According to WC, Pt3TiNi2Al9 (R3) (remark: doubtful: it includes the strain energy of another functional's geometry) has a ΔE_mix vs. P3m1 PtNiAl₃ and P3m1 PtTiAl₃ of 63.28 meV/atom.